Iron at the zirconium position in cubic barium zirconate (Pm$\bar{3}$m, #221) (25% Fe) was studied in PBE0, where its calculated electronic gap between occupied and empty levels equals 0.000 eV, its M$_{tot}$ per cell equals 4 Bohr magnetons and its largest local spin magnetic moment μ$_{spin}$ equals 3.893 Bohr magnetons.

Within rSCAN, Zn substituting for Co (next to 6 Co, 6 Ge and 1 Si) in Co4SiGe3 (R3) (under +1% of biaxial strain in the (0001) plane ({111} on the underlying cubic axes), 25% Zn) is found to have a calculated electronic gap between occupied and empty levels of 0.000 eV.

Within PBEsol, the tin silicide SnSi$_{9}$ (Cm, #8) is found to have a calculated electronic gap between occupied and empty levels of 0.000 eV.

Aluminum at the scandium position in scandium indium nitride Sc$_{4}$InN$_{5}$ (I4/m, #87) (1 in 12) was studied in PBE, where its calculated electronic gap between occupied and empty levels equals 1.058 eV.

Within r²SCAN, a neutral native germanium interstitial in Ge$_{4}$STe$_{3}$ (Cm, #8) (32-atom cell) is found to have a calculated electronic gap between occupied and empty levels of 0.000 eV.

A neutral Sn vacancy (site 3 of 3) in Sn3Ge6Si (Cm) (30-atom cell) was studied in vdW-DF-cx, where its calculated electronic gap between occupied and empty levels equals 0.000 eV.

Within PBEsol, GeSb$_{2}$S$_{2}$Te$_{2}$ (R3m, #160) is found to have a calculated electronic gap between occupied and empty levels of 0.000 eV.

In substituting for Pb in galena (PbS) (Fm-3m) (25% In) was studied in PBE, where its calculated electronic gap between occupied and empty levels equals 0.000 eV.

Within r²SCAN, a neutral native tellurium interstitial in zirconium silicon telluride (P4/nmm, #129) (24-atom cell) is found to have a calculated electronic gap between occupied and empty levels of 0.000 eV.

Within r2SCAN+D3(BJ), a neutral Te-on-Sb antisite in BiSbTe3 (C2/m) (30-atom cell) is found to have a calculated electronic gap between occupied and empty levels of 0.000 eV.

A neutral sulfur monovacancy in MoSSe (P$\bar{6}$m2, #187) (24-atom cell) was studied in PBEsol, where its calculated electronic gap between occupied and empty levels equals 0.041 eV.

Cd$_{3}$Hg$_{2}$Se$_{2}$Te$_{3}$ (Cm, #8) was studied in r²SCAN, where its calculated electronic gap between occupied and empty levels equals 0.000 eV.